formula	space group	functional	average volume per atom [Å3/atom]
Hf4TiCN4	R3m	SevenNet-0 (machine-learned potential)	11.4
Hf₄MoN₅	R3̄m	MACE-MPA-0 (machine-learned potential)	11.5